SevenNet-l3i5 (machine-learned potential) gives a Co-on-Ni substitution in tetragonal PtPdNi2Si2 [P4mm, No. 99] (1 out of 8) a substitution energy of 0.0 eV.
r2SCAN+rVV10 predicts that Li substituting for Fe (site 2 of 2) in 6H-BaFeO3 [P63/mmc] (1 in 6) has a N(E) within ~0.4 eV of E_F of 0.097 states/eV per atom, a spin polarization near the Fermi level of 21.45 %, a net spin magnetic moment per cell of 17 Bohr magnetons and a maximum atom-resolved spin moment of 3.697 Bohr magnetons.
HISS gives trigonal ZrTa3W8 [P3m1, No. 156] a calculated E_g of 0.0 eV.
HSE06 gives a neutral missing As atom (site 4 of 7) in monoclinic ordered GaAs0.875Sb0.125 [Pm, No. 6] (32-atom supercell, referenced to the pure elements) (remark: doubtful: it includes the strain energy of another functional's geometry) a formation energy E_f of 3.5 eV.
HSE06 gives GeAs2Te4 [R-3m] a calculated largest energy gap near the Fermi level of 0.466 eV and a calculated E_LUMO − E_HOMO of 0.466 eV.
PBEsol gives a N-on-C substitution (site 3 of 5) in rhombohedral WTi2Si2C5 [R3m, No. 160] (1 out of 20) a substitution energy of -2.7 eV.
r2SCAN predicts that trigonal Mg3La3PdAu2 [P31m, No. 157] has a N(E) within ~0.4 eV of E_F of 0.815 states/eV per atom.
PET-OMat-S (machine-learned potential) gives orthorhombic BaAuSn [Imm2, No. 44] a shear modulus (VRH average) of 22.31 GPa, an E_VRH of 56.71 GPa, a Poisson's ratio (Voigt–Reuss–Hill average) of 0.271, an isotropic aggregate V_P of 2.922 km/s, a v_t (polycrystal) of 1.638 km/s and a Debye temperature from elastic wave velocities of 174.4 K.
HSE06 gives orthorhombic Mg3Te2Se [Immm, No. 71] an average volume per atom of 24 Å^3/atom.
r2SCAN+D3(BJ) gives hexagonal Sc4SnBiN2 [P-6m2, No. 187] a N(E) within ~0.2 eV of E_F of 0.447 states/eV per atom.
r2SCAN predicts that mu-Ta6Co7 has a N(E) within ~0.4 eV of E_F of 1.097 states/eV per atom.
HSE06 gives a Se-on-Sb substitution (site 2 of 2) in monoclinic Cs3RbAu2Sb2 [Pm, No. 6] (1 out of 8) (remark: doubtful) a net spin magnetic moment per cell of 1 Bohr magnetons.
MS-PBEl predicts that the (010) surface of monoclinic InSn3Bi [P21/m, No. 11] (t_film = 8.0 Å) (remark: doubtful: the cells may differ in a second way, such as a distortion that only some of them made, so their differences needn't come from the stated change) has a work function φ of 4.0 eV.
r2SCAN gives tetragonal Ta3V2C5 [I4/mmm, No. 139] a N(E) within ~0.2 eV of E_F of 0.487 states/eV per atom.
HSE06 gives tetragonal Na2Fe2OSe2 [I4/mmm, No. 139] (remark: doubtful) a calculated E_g of 1.3 eV.
HSEsol predicts that a La-on-Ca substitution (next to 4 Ca and 12 Pd) in trigonal ordered Ba0.25Ca0.75Pd2 [P3m1, No. 156] (1 out of 9) has a N(E) within ~0.4 eV of E_F of 0.255 states/eV per atom.